Calculated properties

Within HSE06 on r2SCAN geometries, an O atom (bonded to 2 Ga and 1 Zn; 3.20 Å from the defect) at an O vacancy (charge 0; the missing O was bonded to 1 Ga and 2 Zn; nearest metals Ga at 1.4 Å, Zn at 1.8 Å, Zn at 1.9 Å, Ga at 2.9 Å and Ga at 3.0 Å) in non-crystalline InGaZnO$_{4}$ formed by cooling at 3 kelvin per picosecond (remark: such values missed their lab check; a learned potential made the glass; the sign means little, as η is near 1) is found to have a ¹⁷O NMR quadrupolar coupling parameter C_Q of 5.25 MHz.